tetragonal CaBiSe2F (P4/nmm, tetragonal) | HSE06+D3 | total magnetic moment per atom: 0.00 μB per atom
orthorhombic Ba2La2Se5 (Pnma, orthorhombic) | r²SCAN | total magnetic moment per atom: 0.00 μB per atom
rhombohedral Lu2SI2 (R-3m, rhombohedral) | r²SCAN+rVV10 | total magnetic moment per atom: 0.00 μB per atom
monoclinic Ba(IO3)2·H2O (C2/c, monoclinic) | r²SCAN+rVV10 | total magnetic moment per atom: 0.00 μB per atom